Computed values

## Ni₅Cu₄ intermetallic in I4/mmm, neutral V_Cu center, periodic cell with 27 atoms
r2SCAN results
density of states N(E) averaged over approximately E_F ± 0.4 eV: 0.969 states/eV per atom
electron spin polarization in an energy window around E_F: -62.94 %
net spin magnetisation per cell: 8.778 Bohr magnetons
highest spin moment of any atom: 0.689 Bohr magnetons

## Sr2Au3Ga6 in P-62m
PBEsol results
density of states N(E) averaged over approximately E_F ± 0.4 eV: 0.396 states/eV per atom

## WPO₅ in C2/c, S_P center, 1-in-4 replacement
HSE06 results
density of states N(E) averaged over approximately E_F ± 0.4 eV: 0.248 states/eV per atom

## MgHfPt2As2 in I-42d
r2SCAN results
density of states N(E) averaged over approximately E_F ± 0.4 eV: 0.071 states/eV per atom